Simulation summary

Within GAM, B2 Co2 Y1 (I4/mmm) (remark: doubtful: it relaxed to a cell whose proportions differ from the given one's by over 8%) is found to have a ΔEf of -0.18 eV per atom. Co3PdMn4 (Im-3m) was studied in DFT-PBEsol, where its ΔEf equals 0.09 eV per atom. Within DFT-r2SCAN, La2 Mg1 O6 Zr1 (C2/m) is found to have a ΔEf of -3.59 eV per atom. Within PET-OMat-S (machine-learned potential), Au2 Rh1 Zr1 (P4/mmm) is found to have a ΔEf of -0.46 eV per atom.